DFT results

1. AuCu2GaTe4 [I-42m], Si substituting for Ga, 1 in 4: DFT (r2SCAN) DOS near EF (about ±0.4 eV) 0.505 states/eV per atom
2. Au5Ca4Si3 [No. 8], point defect C_i[0], 36-atom cell: r2SCAN+SOC DOS near EF (about ±0.4 eV) 0.331 states/eV per atom
3. LaTa2Ir2 [I4/mmm], Ni substituting for Ir, 25% Ni: revTPSS DOS near EF (about ±0.4 eV) 0.782 states/eV per atom
4. BC2LaY [No. 107], point defect B_C[0] (site 2 of 2), 25-atom cell: DFT (PBEsol) DOS near EF (about ±0.4 eV) 0.295 states/eV per atom
5. Fe13Ge3 [Pm-3m], As substituting for Ge, 1 in 6: DFT (r2SCAN) DOS near EF (about ±0.4 eV) 0.651 states/eV per atom, spin polarization P close to the Fermi level -43.91 %, largest atomic spin magnetic moment 2.891 μ_B
6. As3AuNi4Y2 [No. 115], point defect Y_Ni[0] (site 1 of 3), 30-atom cell: DFT (PBEsol) DOS near EF (about ±0.4 eV) 0.507 states/eV per atom
7. C2HfN2Ti7 [No. 25], point defect V_Ti[0] (site 2 of 5), 36-atom cell: DFT (r2SCAN) DOS near EF (about ±0.4 eV) 0.609 states/eV per atom
8. HfMoN [No. 156]: DFT (r2SCAN) DOS near EF (about ±0.4 eV) 0.349 states/eV per atom
9. L12 TiPt3 [Pm-3m], Pb substituting for Pt, 1 in 24: DFT (r2SCAN) DOS near EF (about ±0.4 eV) 0.891 states/eV per atom
10. GaMn2Zn [No. 123], point defect In_Ga, 1 in 8: DFT (r2SCAN) DOS near EF (about ±0.4 eV) 0.565 states/eV per atom, spin polarization P close to the Fermi level -35.40 %, cell spin magnetic moment 55.25 μ_B, largest atomic spin magnetic moment 3.636 μ_B
11. Cu3Sn [No. 194], point defect W_Sn, 16.7% W: optB86b-vdW DOS near EF (about ±0.4 eV) 0.368 states/eV per atom
12. Ir4Ni [C2/m], Cu substituting for Ir, 1 in 24: DFT (PBEsol) DOS near EF (about ±0.4 eV) 1.149 states/eV per atom
13. Ag2Mg3Sr [No. 191], point defect V_Sr[0], 36-atom cell: HISS DOS near EF (about ±0.4 eV) 0.424 states/eV per atom
14. In3Se8Sn3 [No. 166], point defect Te_Se (next to 1 In and 3 Sn), 1 in 16: DFT (LDA) DOS near EF (about ±0.4 eV) 0.408 states/eV per atom
15. Ni6S2Si [No. 107], point defect Ga_Si, 1 in 4: SCAN+rVV10 DOS near EF (about ±0.4 eV) 0.600 states/eV per atom
16. AlC3Nb4 MAX phase, point defect P_C (site 1 of 2), 16.7% P: r2SCAN+SOC DOS near EF (about ±0.4 eV) 0.406 states/eV per atom